When ordered GeS0.25Se0.5Te0.25 (space group Pm, no. 6) (under uniaxial strain of +1.2% in the [100] direction) is calculated with rev-vdW-DF2 (remark: doubtful), the average electron effective mass is 0.24 mₑ. We ran DFT (r2SCAN) on Ta3NbO10 (space group Amm2) and found that its calculated minimum direct band gap is 3.102 eV. We ran r²SCAN+D3(BJ)-ATM on chloromagnesite (anhydrous magnesium chloride) and found that its arithmetic mean of the Voigt and Reuss shear moduli is 13.27 GPa, its modulus of elasticity (Hill average) is 33.29 GPa, its elastic constant C11 is 76.31 GPa, its elastic constant C12 is 18.96 GPa and its elastic constant C13 is 7.10 GPa. When ordered ScHf2.5Zr0.5N (space group Amm2, no. 38) ((100) in-plane biaxial strain of -0.75%) is calculated with DFT-PBEsol, the density of electronic states g(E) within roughly 0.2 eV on either side of the Fermi level is 0.623 states/eV per atom, the E_strain is 1.832 meV per atom and the mean in-plane stress σ_∥ (positive = tensile) is -2.023 GPa.